formula & case & theory & remark & result \\
\hline
deprotonation of [AsCl(OH)$_2$] to [AsOCl(OH)]⁻ and H⁺ in aqueous solution & - & DLPNO-CCSD(T)/CBS//B3LYP-D4 plus ωB97M-V/SMD solvation with no outer waters and a literature proton hydration energy & the same calculation in ωB97M-V/SMD missed its lab check; the method's mean absolute error on like measurements is 4.4 log units & acidity constant pK_a at 25 °C 8.5 \\
gas-phase dissociation Hf(NMe2)(OH)2⁺ → Hf(OH)2⁺ + NMe2 & - & ωB97M-V//ωB97X-D3(BJ) & not checked against measurements & ΔE of dissociation at 0 K 4.38 eV \\
zinc-blende BN & F incorporated on the N sublattice, uncharged & PBEsol (partly with r2SCAN force constants) + T-matrix and Boltzmann transport & the same calculation in r2SCAN missed its lab check; from a small supercell, whose images affect the defect strongly; rough, as a distortion around the defect is nearly unstable & defect concentration for a 10% reduction in lattice thermal conductivity at 300 K 5e+18 cm^-3; defect concentration for a 50% reduction in lattice thermal conductivity at 300 K 7.6e+19 cm^-3 \\
aqueous [Sn(C6H4O2)(H2O)2] & distorted seesaw, singlet, ligand bound by 2 phenolic O; ligand, in any protonation state: catecholate & B3LYP-D4/C-PCM with no outer waters & - & bond length r(O-H) at the H bearing the most positive charge 0.971 angstrom; ZPE correction 349.9 kJ/mol; coordination number of Sn 4 \\
short-circuited RuO$_2$(100)/Hf$_{0.5}$Zr$_{0.5}$O$_2$(001)/RuO$_2$(100) capacitor with a polar Pca2_1 film and O-terminated electrodes & 8 cation planes thick, ordered alloy, rutile RuO2 strained to fit the film, abrupt single-domain model, polarization counted from cubic fluorite, polarized from bottom to top, with one O vacancy in the outermost layer at the top interface, one per 79 Å², neutral cell, planes counted from the interface that the polarization points away from & r2SCAN+rVV10 & not checked against measurements; the film became distorted at an interface & out-of-plane polar off-centering of cations relative to anions in cation plane 2 0.05 angstrom; out-of-plane polar off-centering of cations relative to anions in cation plane 3 0.16 angstrom; out-of-plane polar off-centering of cations relative to anions in cation plane 4 0.15 angstrom; out-of-plane polar off-centering of cations relative to anions in cation plane 5 0.16 angstrom; out-of-plane polar off-centering of cations relative to anions in cation plane 6 0.15 angstrom; out-of-plane polar off-centering of cations relative to anions in cation plane 7 0.16 angstrom \\
reaction Ir(MeCp)(chd)* → Ir(chd)* + (MeCp)* on Ir(111) precovered with 3.7 NH per nm² & 1.61 nm² cell, chd: 1,3-cyclohexadiene & harmonic transition-state theory on optB88-vdW//rev-vdW-DF2 & the same calculation in rev-vdW-DF2 missed its lab check on clean surfaces' barriers; the search may have missed a lower arrangement of the layer; DFT didn't follow the whole path; may be too fast, as any rise to the separated fragments isn't counted & log10 of the forward rate constant in s⁻¹ at 200 °C 1.9; log10 of the forward rate constant in s⁻¹ at 300 °C 3.8; log10 of the forward rate constant in s⁻¹ at 400 °C 5.2 \\
breakdown of Ir(CH$_2$CHCH$_2$)$_2$ already adsorbed on Al/Ir-terminated IrAl(110) into Ir(CH$_2$CHCH$_2$)* and CH$_2$CHCH$_2$* & - & optB88-vdW//rev-vdW-DF2 & the same calculation in rev-vdW-DF2 missed its lab check; a bond is so stretched that an adsorbate may be little more than its pieces; no saddle, and the path may rise further & E$_{max}$(proposed path) − E(adsorbed reactant) 0.36 eV \\
a-In–Ga–Zn–O with cation ratio In:Ga:Zn = 1:1:4 & O atom (bonded to 3 Zn; 3.75 Å from the defect) at an O vacancy holding one H (charge +1; as H on metal; the missing O was bonded to 1 In, 1 Ga and 2 Zn; nearest metals Ga at 1.9 Å, Zn at 2.0 Å, In at 2.5 Å, Zn at 2.6 Å and Zn at 3.3 Å) & DFT-r2SCAN & such values missed their lab check; a learned potential made the glass & ¹⁷O QCC (C_Q) -3.61 MHz; quadrupolar asymmetry 0.69 \\
Al(Me-amd)(CH$_3$)$_2$* → Al(CH$_3$)$_2$* + Me-amd* on Al/Co-terminated CoAl(110) & Me-amd: N,N'-dimethylacetamidinate & harmonic transition-state theory on rev-vdW-DF2 & this method missed its lab check on barriers; the barrier may be far too high, as the path may not begin at the reactant's lowest pose & log10 of the reverse reaction rate per site in s⁻¹ at unit coverages and 300 °C 7.5; log10 of the reaction probability per incident gas molecule at 300 °C 0.0 \\
gaseous XeF4 & name: xenon tetrafluoride & ωB97M-V//ωB97X-D3(BJ) & - & cation energy change on optimisation from the neutral molecule's geometry -0.69 eV; E(anion, optimized) − E(anion, neutral geometry) -2.00 eV \\
gas-phase dissociative electron attachment e⁻ + ClO3F → ClO2F⁻ (much stretched) + O & - & ωB97M-V//ωB97X-D3(BJ) & not checked against measurements & E$_{th}$ (thermochemical, 0 K) -0.18 eV \\
gas-phase ion-pair formation e⁻ + RhMe2 → RhMe⁺ + CH3⁻ + e⁻ & - & PBE0-D3(BJ)//ωB97X-D3(BJ) & not checked against measurements & E$_{th}$ (thermochemical, 0 K) 10.29 eV \\